| Compound | Symmetry | Case | Theory | Result |
|---|---|---|---|---|
| vacancy-ordered double perovskite cesium hexaiodotellurate | - | (111) surface plane, 13.4 Å film | DFT (PBEsol) | γ_surf 0.06 J m-2 |
| orthorhombic ordered WGe₀.₇₅Si₁.₂₅ | No. 38 | neutral point defect V_W (next to 1 Ge and 9 Si), 24-atom cell | DFT (PBEsol) | D(E) averaged from about 0.4 eV below to about 0.4 eV above EF 0.236 states/eV per atom |